Simulation summary

Experiment gives Cu (Fm-3m) a plasma energy of 9 eV (approximate, Drude plasma energy).
Q: What does PBEsol give for fcc copper?
A: The D(E) averaged from about 0.4 eV below to about 0.4 eV above EF is 0.329 states/eV per atom, the Drude plasma energy ħω_p averaged over directions is 9.062 eV and the directionally averaged resistivity–mean free path product is 6.575 10⁻¹⁶ Ω m².